Compound; Space group; System; Theory; Remark; Result
CaHgI2; R-3m, rhombohedral; biaxially strained by +3% in the (11-20) plane; PBEsol; without LO-TO splitting; highest-frequency Γ mode without LO–TO splitting 211 cm⁻¹
Sr4PbS5; I4/mmm; -; r2SCAN; -; "softest optical mode frequency at q = 0 (negative if unstable) 10.99 cm⁻¹; average ε∞ 5.660; isotropically averaged refractive index n(λ → ∞) 2.379"